Mo3Pt (Pm-3m) was studied in EAM (force field), where its lowest optical phonon at the zone centre (negative if imaginary) equals 88.25 cm⁻¹.

Ga2AlPSb2 (P3m1) (on the lattice of Ga2AlAsSb2) was studied in DFT (PBE), where its mean distance to the nearest neighbour equals 2.565 Å and its mean distance from the P site to its 4 nearest neighbours equals 2.537 Å.

Within DFT (PBE), Mg4SnSiO8 (F-43m) (+3% biaxial strain in the (001) plane) is found to have a density of 3.991 g/cm³, a mean distance to the nearest neighbour of 1.893 Å, a shortest distance from Sn to its first shell of neighbours of 1.976 Å, a longest distance from Sn to its first shell of neighbours of 1.976 Å and a strain normal to the (001) plane of -2.699 %.

CsCl-type CsAu (+1.2% uniaxial strain parallel to [001]) was studied in PBE+D4, where its calculated band gap equals 0.98 eV. As measured, unstrained CsAu (Pm-3m) has an optical gap of 2.5 eV (strong excitonic absorption threshold, weaker absorption at lower energies, optical absorption).

Within DFT (PBE), an ultrathin sheet of BiSb5Te9 is found to have an electron effective mass of 0.10 m_e.

Within DFT (PBE), L10 NiPt (P4/mmm) is found to have a magnetic moment of 0.50 μB/atom. When NiPt (disordered, Fm-3m) is measured, the saturation moment per atom is 0.25 μB (disordered, vibrating sample magnetometer).

LuInGa2O6 (R3) (biaxially strained by -0.8% in the (0001) plane) was studied in DFT (PBEsol), where its volume equals 11.2 Å³/atom.

Within GW (G0W0 from PBE), h-BN (P63/mmc) (-3% biaxial strain in the (0001) plane) is found to have a calculated band gap of 5.44 eV. Measurements on unstrained BN (hexagonal, P63/mmc) find a band gap of 6.4 eV (approximate).

Si2GeN4 (P21/m) (uniaxial strain ∥ [100]: +2%, transverse dimensions constant) was studied in DFT-LDA (remark: doubtful), where its electron effective mass equals 0.45 m_e.

Within SevenNet-0 (machine-learned potential), Pd2Ni2SiGe3 (Pm) is found to have a bulk modulus of 145 GPa.

Within r2SCAN+rVV10, IrNi7Ge2Si6 (Pm) (biaxially strained by +3% in the (001) plane) is found to have a calculated band gap of 0.00 eV.

Within DFT (PBEsol), Zr2PtNi (Amm2) (biaxially strained by +0.75% in the (001) plane) is found to have a lattice constant a of 4.167 Å, a lattice constant b of 3.395 Å, a lattice constant c of 10.01 Å, a density of 10.23 g/cm³, a mean distance to the nearest neighbour of 2.695 Å and a shortest distance from Ni to its first shell of neighbours of 2.668 Å.

Within PBE+U, GdAuAl (Pnma) is found to have a formation energy of -0.77 eV/atom.

Cd3H4O5 (P-3m1) was studied in GW (G0W0 from PBE), where its calculated smallest direct gap equals 1.906 eV.

Within PET-OMat-S (machine-learned potential), MgYAuPb (F-43m) is found to have a bulk modulus of 66 GPa.

Mn3NiCu2Al6 (P2/m) was studied in SCAN, where its magnetic moment equals 0.66 μB/atom.